First-principles data

With SG4, we obtain for the (100) surface of SrZn2AlSi (I4mm) (8.5 Å film) (remark: doubtful: it includes the strain energy of another functional's geometry) a γ_surf of 1.07 J/m^2.

With rVV10, we obtain for a sheet of NiPSe3 (C2/m) (1 layer) (remark: not the ground state) a theoretical bandgap energy of 0.00 eV. As measured, bulk NiPSe3 (C2/m) has an optical gap of 1.2 eV.

Calculations on V₅MoFe₄ (P4/mmm) with vdW-DF2 yield a near-Fermi-level density of states (DOS, window half-width ≈ 0.2 eV) of 1.177 states/eV per atom, a spin polarization near the Fermi level of 53.68 % and a max. atomic spin moment ms of 1.186 μ_B.

Calculations on a Co₂Pt(001) slab (I4₁/amd) (film 11.0 angstroms in thickness) with DFT-PBEsol yield a WF of 5.15 eV.

With mBEEF, we obtain for RhSb₃S₈ (R3̄m) a theoretical bandgap energy of 0.00 eV.

Calculations on a neutral S-site vacancy in SrCaSSe (R3m) (28-atom supercell, referenced to the pure elements) with hybrid DFT (HSE06) yield a formation enthalpy of 5.06 eV.

With DFT-PBEsol, we obtain for a N dopant on a Se site in AgIn₅S₄Se₄ (P4̄2m) (1 out of 8) (remark: doubtful: the cell isn't fully relaxed) a substitution energy E_sub of 2.96 eV.

With hybrid DFT (HSE06), we obtain for a neutral N-site vacancy (next to 1 Hf and 5 Ti) in HfTi₄C₂N₃ (C2/m) (30-atom supercell, referenced to the pure elements) (remark: doubtful: it includes the strain energy of another functional's geometry) a formation enthalpy of 2.78 eV.